Computed values

Compound, Symmetry, System, Theory, Remark, Result
In2GaAlSe6, P-6m2, -, PBE, -, lowest zone-center optical phonon frequency (negative if imaginary) -109.4 cm-1
TaBiO4, Cmmm, -, r2SCAN, -, ΔE_f -2.27 eV atom⁻¹
Mo3WS8, Imm2, -0.5% biaxial strain in the (010) plane, PBE+D3(BJ), -, hole conductivity effective mass (directional harmonic mean) 0.715 mₑ; strain-induced change in total energy 0.915 meV/atom; half-trace of the in-plane stress tensor (compression negative) -1.468 GPa
Zn2CdMgS4, P3m1, +2% biaxial strain in the (0001) plane, r2SCAN, -, strain along the (0001) plane normal -1.450 %
FeCo2Ni, P4/mmm, -, PBEsol, -, atomic volume 10.6 Å³ per atom
Pt7Ir, Cmmm, -, PBEsol, -, average DOS within approximately ±0.2 eV of the Fermi level 1.655 states/eV per atom
SnGeRhVTe6, -, "2D sheet, +1.2% biaxial strain in its plane", CHGNet 0.3.0 (machine-learned potential), -, strain-induced change in total energy 1.152 meV/atom; mean in-plane 2D stress (positive = tensile) 0.361 N/m
Bi3AgNa2S6, C2/m, +0.5% biaxial strain in the (001) plane, HSE06, "doubtful: the step to a band edge, which was taken from another method's bands, may not hold here", calculated minimum direct energy gap 2.044 eV
PbSnSi6, P-42m, -, B3PW91, -, calculated minimum direct energy gap 0.750 eV
WN, P6_3mc, -, r2SCAN, -, average DOS within approximately ±0.2 eV of the Fermi level 0.669 states/eV per atom; Fermi velocity averaged over the Fermi surface 4.059 10⁵ m/s
NaSb3O9, P6/mmm, -, PET-OMAD-S (machine-learned potential), -, lowest zone-center optical phonon frequency (negative if imaginary) 74.58 cm-1
C15 Zn2Mg, -, started as Fd-3m, PBE, -, average DOS within approximately ±0.2 eV of the Fermi level 0.209 states/eV per atom
Sn5Se6Te4, P3m1, -, SevenNet-0 (machine-learned potential), doubtful: it includes the strain energy of another functional's geometry, ΔE_f -0.27 eV atom⁻¹
SnGeO2S2, Cmmm, at 16 GPa, PBE, doubtful, average DOS within approximately ±0.2 eV of the Fermi level 0.062 states/eV per atom
P2Te2Se, -, 2D sheet, HSE06, -, calculated minimum direct energy gap 1.057 eV
α-quartz GeO2, P3_221, -, GLLB-SC, doubtful, hole conductivity effective mass (directional harmonic mean) 5.125 mₑ